PBEsol on HSE06 geometries run on InGaZnO4 (P2/m), N on O's site next to Zn on Ga's site, Ga and Zn ordered in rows, charge +1, spin 1/2, on the O site with 2 Ga and 2 Zn at a mean 1.99 Å, about Cs symmetry, nucleus: Zn with 4 O at 1.91 to 2.01 Å, part of the defect, 3.16 Å from the atom with the most spin (remark: this charge is never the stable one; the isotropic part lacks core polarization) finished: ⁶⁷Zn isotropic hyperfine interaction A_iso = -0.64 MHz, ⁶⁷Zn anisotropic hyperfine constant b (A∥ = a + 2b) = 0.10 MHz
HSE06 run on ZnO, N incorporated on the O sublattice (N_O), charge +1, spin 1, about C1 symmetry, nucleus: Zn with 3 O at 1.92 Å and 1 N at 2.19 Å, 2.19 Å from the atom with the most spin, mean of 2 alike (remark: this charge is never the stable one; the isotropic part lacks core polarization) finished: ⁶⁷Zn isotropic hyperfine interaction A_iso = -24.9 MHz, ⁶⁷Zn anisotropic hyperfine constant b (A∥ = a + 2b) = 4.28 MHz